Simulation summary

[r²SCAN] AgScHfSe₄(101̄) slab (Pm): surface energy γ = 0.35 J m-2
[r²SCAN] MgHf₂TaN₄(100) slab (P4/mmm): surface energy γ = 1.53 J m-2
[r²SCAN] KSrSc₆Au₈Ge₈(0001) slab (P3): surface energy γ = 0.63 J m-2
[DFT-LDA] Mg₅Ag₉(312̄) slab (Cm): surface energy γ = 1.08 J m-2
[r²SCAN] CuP₁₅(011) slab (P2₁/c): surface energy γ = 0.10 J m-2
[r²SCAN] Ti₂RuIr₂GeSi(112̄) slab (Cc) (remark: may be polar): surface energy γ = 2.35 J m-2
[r²SCAN+rVV10] LiGdHg₁₀Se₄S₈(010) slab (P1): surface energy γ = 0.35 J m-2
[r²SCAN] Cu₂₇Se₁₆(101) slab (Pmm2) (remark: perhaps lowered by a distortion): surface energy γ = 0.40 J m-2
[r²SCAN+U+rVV10] Pb₂Mn₃O₈(100) slab (C2/m): surface energy γ = 0.27 J m-2
[r²SCAN] Sr₂MgTeO₆(111) slab (C2/m): surface energy γ = 1.44 J m-2
[r²SCAN+rVV10] Sr₂CdWO₆(101) slab (P2₁/c) (remark: perhaps lowered by a distortion): surface energy γ = 1.32 J m-2
[r²SCAN] Al₂TeO₆(101̄2) slab (P3̄1m) (remark: may be polar): surface energy γ = 1.93 J m-2
[r²SCAN] TaRh₃Al₂(103) slab (P4/mmm): surface energy γ = 2.33 J m-2
[r²SCAN] Cu₂Sc₂O₅(201) slab (Pna2₁) (remark: may be polar): surface energy γ = 1.33 J m-2
[r²SCAN] Nb₅CoGa₂(101) slab (I4/mcm): surface energy γ = 2.38 J m-2
[r²SCAN] IrB₂(110) slab (Pmmn): surface energy γ = 1.02 J m-2
[r²SCAN+rVV10] NaHgAs₇O₁₈(0001) slab (R3m) (remark: may be polar): surface energy γ = 0.86 J m-2
[r²SCAN+U] CoAl3O6 (R-3c), (01-15) surface, no spin: surface energy γ = 2.21 J m-2
[r²SCAN] Al₃TaN₄(202̄3) slab (P6₃mc) (remark: may be polar): surface energy γ = 2.28 J m-2
[r²SCAN+rVV10] SrNb₂Se₄(101̄) slab (P2₁/m) (remark: perhaps lowered by a distortion): surface energy γ = 0.72 J m-2
[r²SCAN] B₂AsP(112̄0) slab (P3m1): surface energy γ = 1.45 J m-2
[r²SCAN] Aurivillius-phase SrBi₂Ta₂O₉(110) slab (Cmc2₁): surface energy γ = 1.08 J m-2
[r²SCAN+rVV10] Hf₂Zr₄AgHg(021) slab (Pmmm): surface energy γ = 2.11 J m-2
[r²SCAN] NaLa₇Ta₇IO₃₂(001) slab (P1): surface energy γ = 1.07 J m-2
[r²SCAN] Nd2O3 (Ia-3), (111) surface: surface energy γ = 0.92 J m-2
[r²SCAN+rVV10] LiSn₂O₃(OH)₃(100) slab (Cm): surface energy γ = 1.01 J m-2
[r²SCAN] Hf4GaGe (I422), (111) surface: surface energy γ = 2.15 J m-2
[r²SCAN] ScFe₂Sn(001) slab (I4/mmm): surface energy γ = 1.05 J m-2
[r²SCAN] Mn₇Ni₈Al₅(100) slab (P4/mmm): surface energy γ = 1.68 J m-2
[r²SCAN] MoNiPd (Pmmn), (102) surface, no spin: surface energy γ = 2.19 J m-2
[r²SCAN+rVV10] CsLa₄InTe₄(113) slab (P2/m): surface energy γ = 0.54 J m-2
[r²SCAN] Cd₂Al₂O₅(010) slab (Ima2): surface energy γ = 1.33 J m-2